First-principles data

According to RPBE on r²SCAN geometries, vacancy-mediated migration of cobalt in hafnium(IV) carbide in #225 (on Hf's site, paired with a vacancy of Hf) (remark: not checked against measurements) has an impurity–vacancy binding energy (positive if attractive) of 1.67 eV.
According to r2SCAN, vacancy-mediated migration of manganese in niobium disilicide in #180 (on Nb's site, paired with a vacancy of Nb) (remark: not checked against measurements) has an impurity–vacancy binding energy (positive if attractive) of 0.15 eV.